Computed values

At the B2GP-PLYP-D3(BJ)//ωB97X-D3(BJ) level, the gas-phase DI channel e⁻ + SiHBr2I → 2e⁻ + SiHBr2⁺ + I (remark: not checked against measurements) shows a thermochemical threshold energy at 0 K of 10.64 eV.
According to ωB97M-V//r2SCAN+rVV10 with a CCSD(T) cluster correction, the etch step (*Si)2(*SiH)SiH + F2(g) → (*Si)2(*SiH)SiF + HF(g) (F2 replacing H) on Si(100) 2×1 with both atoms of every dimer bearing one H (1.18 nm² supercell) (remark: not checked against measurements) has a reaction energy (from the separated reactants to the separated products) of -6.76 eV, a reaction energy (from the separated reactants to the adsorbed products, before desorption) of -7.11 eV and a desorption energy of the gaseous product of 0.36 eV.
According to ωB97X-D3(BJ), gaseous RuCl(CO)3 (name: tricarbonylchlororuthenium) has a largest C-Ru-Cl angle of 180 degrees.
At the r²SCAN level, an O atom (bonded to 2 Ga and 1 Zn; to 3 Ga and 1 Zn without the defect; 3.39 Å from the defect) at an O vacancy (charge +2; the missing O was bonded to 2 Ga and 1 Zn; nearest metals Ga at 1.8 Å, Zn at 2.0 Å, Ga at 2.1 Å, Ga at 3.3 Å and Ga at 3.7 Å) in low-density amorphous structure of InGaZnO4 at 5.53 grams per cubic centimetre (remark: such values missed their lab check; a learned potential made the glass) shows a quadrupole coupling C_Q of ¹⁷O of 5.18 MHz and a field-gradient asymmetry η of 0.23.
According to optB88-vdW//r2SCAN+rVV10, dicobalt hexacarbonyl tert-butylacetylene adsorbed on amorphous SiO2 with 4.1 OH per nm² (1.45 nm² cell) (remark: not checked against measurements; one patch of a glass that a learned potential made; the slab has a lower form) has a molecular adsorption energy (negative if bound) of -1.36 eV.
According to r2SCAN with HSE06 band edges, Ni on Si's site in Si2ON2 (Cmc21) (remark: a charge may not be stable; the carriers may be the host's own; a further charge may be stable; this method missed its lab check) has a lowest stable charge of -3 e.
At the rev-vdW-DF2 level, dissociation of adsorbed SiBr3N(CH3)2 into SiBr2N(CH3)2* and Br* on Si-terminated TaSi2(10-12) shows a Si-Br distance in the transition state (breaking bond) of 2.59 Å, a magnitude of the transition state's imaginary frequency (rigid slab) of 67 cm-1, a net Bader charge on the adsorbate in the transition state of -0.54 e and a zero-point correction to the forward barrier of -0.02 eV.
At the r2SCAN+rVV10 level, a free-standing (100) film of 6 cation layers cut from polar orthorhombic (Pca21) ZrO2 (polar axis c, with 1 × (O replaced by 2 Cl) on each face per 26 Å² cell) (remark: not checked against measurements) shows an effective coordination number in cation layer 1 (counted from the surface, mean of both faces) of 5.5, an effective coordination number in cation layer 2 (counted from the surface, mean of both faces) of 6.8 and an effective coordination number in cation layer 3 (counted from the surface, mean of both faces) of 6.8.
According to ωB97M-V//ωB97X-D3(BJ), gaseous GeMeF2 (name: difluoro(methyl)germanium) has a change in the cation's energy on relaxing from the neutral's geometry of -1.20 eV and a change in the anion's energy on relaxing from the neutral's geometry of -0.67 eV.
According to r2SCAN-D4/SMD//B3LYP-D4, the aqueous cleavage of the Ge-F bond of [GeF4-F]⁻ by acid hydrolysis with H3O⁺ (3 further explicit waters, etchant at 1 mol/L, associative path) (remark: this method missed its lab check) has a Gibbs energy barrier at 25 °C (largest rise from the reactants or any minimum reached first) of 52.9 kJ/mol and a log10 of the Eyring rate per bond in s⁻¹ (25 °C, 1 mol/L of etchant) of 3.5.
At the DD-PBE0 on HSE06 geometries level, substitutional carbon on the oxygen site in alpha-Al2O3 (charge -1, spin 1/2, about C2 symmetry, nucleus: Al with 5 O at 1.87 to 2.10 Å and 1 C at 1.96 Å, 1.96 Å from the atom with the most spin, mean of 2 alike) (remark: the isotropic part lacks core polarization) shows an isotropic ²⁷Al hyperfine coupling a of 58.5 MHz and an axial ²⁷Al hyperfine coupling b (A∥ = a + 2b) of 6.54 MHz.
According to r²SCAN, an O atom (bonded to 3 Ga; 2.88 Å from the defect) at an O vacancy holding one H (charge +1; as H on metal; the missing O was bonded to 3 Ga; nearest metals Ga at 1.8 Å, Ga at 2.0 Å, Ga at 2.3 Å, Ga at 3.3 Å and Zn at 3.4 Å) in Ga-Zn-O in the amorphous phase (Ga:Zn at. ratio 2:1) (remark: such values missed their lab check; a learned potential made the glass) has a quadrupole coupling C_Q of ¹⁷O of 6.33 MHz and a field-gradient asymmetry η of 0.34.
According to transition-state theory on r2SCAN+rVV10 (no better than guessing on published processes), the initial uptake of RuO4 after the inhibitor acetylacetone (enol) (100 Pa; a layer with a one-molecule gap in each cell wherever it stays) on bare Cu(111) versus methylated amorphous SiO2 (a model of SiOCH), with 2.8 Si-CH3 and 1.4 OH per nm² (precursor at 10 Pa) (remark: this method missed its lab check on sticking probabilities; first steps on ideal surfaces, not a film's selectivity; one patch of a glass that a learned potential made; the slab may have a lower form; this approach missed its lab check on selectivity; uptake on Cu(111) may be too high; uptake on SiOCH may be too low) has a log10 of the uptake rate on Cu(111) over that on SiOCH (150 °C) of 13.2, a log10 of the uptake rate on Cu(111) over that on SiOCH (250 °C) of 11.5 and a log10 of the uptake rate on Cu(111) over that on SiOCH (350 °C) of 10.2.
At the r2SCAN+rVV10 level, a slab model of the tetragonal HfO2 (101) surface (P42/nmc, free-standing, 5 cation layers) (indexing cell 3.6 × 3.6 × 5.2 Å, biaxial strain: -1.5%, adsorbates: none) (remark: this method missed its lab check) shows a change from the bulk in the spacing between cation layers 1 and 2 (counted from the surface, mean of both faces) of -3.0 % and a change from the bulk in the spacing between cation layers 2 and 3 (counted from the surface, mean of both faces) of -1.1 %.
At the PBEsol level, N_i in a supercell of a-SiO2 between TaN(001) electrode slabs with an added 4.0 O per nm² (2.0 Å from the outermost atomic plane of the electrode at interface 1, 8.0×10¹³ cm⁻²) (remark: one site in one model; includes a wider rearrangement of the stack; its own relaxation would lower it; not checked against measurements) shows a formation energy at the electrode's Fermi level (against N2 molecules) of -0.25 eV.
According to HSE06, Ga on Sn's site in rutile SnO2 (P42/mnm) (charge 0, spin 1/2, about C2v symmetry, nucleus: O with 2 Sn at 2.19 Å and 1 Ga at 2.20 Å, with the most spin) has an isotropic ¹⁷O hyperfine coupling a of -50.5 MHz, an axial ¹⁷O hyperfine coupling b (A∥ = a + 2b) of -131 MHz, a quadrupole coupling eQVzz/h of ¹⁷O of -13.1 MHz, a field-gradient asymmetry η of 0.03, a net spin on the atom (in its Voronoi cell) of 0.896 electrons and a net s spin on the atom (in its PAW sphere) of 0.013 electrons.
According to ωB97M-V//ωB97X-D3(BJ), gaseous Ru(cod)(CO)3 (name: tricarbonyl(1,5-cyclooctadiene)ruthenium) has a Ru 4d share of the extra electron's orbital in the rearranged anion of 39 %, a C 2p share of the extra electron's orbital in the rearranged anion of 29 %, a C 2s share of the extra electron's orbital in the rearranged anion of 13 %, a O 2p share of the extra electron's orbital in the rearranged anion of 9 %, a share of the extra electron's orbital in the rearranged anion that lies outside the free atoms' occupied shells of 8 % and a root-mean-square radius of the extra electron's orbital in the rearranged anion of 2.0 Å.
At the rev-vdW-DF2 level, PH2* → PH* + H* on Co(0001) (remark: not checked against measurements) shows a reaction energy (each species adsorbed separately) of -0.49 eV.
According to r2SCAN ΔSCF on r2SCAN+rVV10 geometries, an O atom (bonded to 2 Si and Ni of the surface) of reacted O3 (split into O (on Si) and 2 × O (on Ni and Si)) on clean NiSi(010) (Pnma setting, b the shortest axis) (adsorbed at a surface density of 0.89 × 10¹⁴ per cm²) (remark: its lab check passed, but had no case like this; the thin slab distorts; the surface is metastable, as it has a lower form; other products may be lower) has a core-level O 1s binding energy (from the Fermi level, calibrated to one measured line) of 531.07 eV.
According to HSE06, a Si atom (bonded to 3 Si at 2.35 to 2.39 Å; 0.0 Å from the defect's centre; 0.3 Å into the Si from the interface) at a Si dangling bond (backed by three Si) (charge -1; 0.3 Å into the Si from the interface) in a stack of HfSiO4/Si(001) stack (remark: one small model of the interface) has an intrinsic-atomic-orbital (IAO) charge of Si (ground state) of -0.29 e.
At the HSE06 level, wurtzite AlN with Ca on 8.33% of the cation sites and Ti on 8.33% of the cation sites (stress-free, one quasi-random Al40Ca4Ti4N48 cell) (remark: this method missed its lab check) shows a computed band gap (counting any defect levels) of 3.05 eV.
At the rev-vdW-DF2//r2SCAN+rVV10 level, a neutral Si atom on Ga's site in clean GaAs(001)-β2(2×4) (2.55 nm² cell) (remark: r2SCAN+rVV10 missed its lab check; includes a rearrangement of the surface; the reference has a trapped carrier, so it depends on that one's depth) shows a segregation energy from the sixth atomic layer to the fourth atomic layer (negative if favourable) of -0.19 eV.
According to harmonic transition-state theory on RPBE//rev-vdW-DF2, the reaction CNH2* → NH2* + C* on Si-terminated CoSi2(111) has a log10 of the forward rate constant in s⁻¹ (200 °C) of -4.3, a log10 of the forward rate constant in s⁻¹ (300 °C) of -1.3 and a log10 of the forward rate constant in s⁻¹ (400 °C) of 0.9.
According to optB88-vdW//rev-vdW-DF2, CCHCHCCHO* → CCHCHCCO* + H* on Rh(211) (remark: the same calculation in rev-vdW-DF2 missed its lab check) has an activation barrier from the adsorbed reactant of 0.93 eV.